Calculated properties

[DFT-HSE06] MgLa2CBi (space group P4/mmm), In substituting for Mg, 1 in 6: density of states within about 0.4 eV of the Fermi level = 0.342 states/eV per atom
[DFT (LDA)] PtNi3Si2 (space group P4mm): density of states within about 0.4 eV of the Fermi level = 0.248 states/eV per atom
[HSEsol] YbCoNiSi2 (space group F222) (remark: doubtful): density of states within about 0.4 eV of the Fermi level = 0.434 states/eV per atom
[DFT-r2SCAN] Sr6RhPt (space group P-31c), neutral Rh vacancy, 32-atom cell: density of states within about 0.4 eV of the Fermi level = 0.654 states/eV per atom